{"formula": "HfSiOxNy glass (Hf:Si = 79:21, O:N = 93:7)", "xc": "r2SCAN+rVV10", "remark": "a learned potential made the glass", "density [g/cm³]": 8.045, "Young's modulus (Y) [GPa]": 144, "average coordination number of the cations": 5.79, "mean bond distance [Å]": 2.039, "formation energy per atom (E_form) [eV per atom]": -3.40}
{"formula": "Ge0.32Se0.32S0.36 glass", "xc": "r2SCAN+rVV10", "remark": "a learned potential made the glass", "density [g/cm³]": 3.432, "Young's modulus (Y) [GPa]": 16.2, "average atomic coordination": 2.63, "formation energy per atom (E_form) [eV per atom]": -0.242}